According to PBE0@PBE, Cd2 S1 Se2 Zn1 (Imm2, #44) has a calculated band gap of 2.2 eV.
According to r2SCAN meta-GGA, C1 Hf2 N3 Ti6 (C2/m, #12) (-1.5% strain applied along the [100] axis) has a volume of 13 Å³/atom.
According to DFT (PBE), TiZrC2 (P4/mmm) has an energy of formation of -0.8 eV/atom.
According to DFT-LDA, Co1 Rh1 Ru1 Ta1 (Pmmm, #47) (at 7.5 GPa) has a density of states within about 0.2 eV of the Fermi level of 0.926 states/eV per atom and a mean Fermi velocity of 3.817 10⁵ m/s.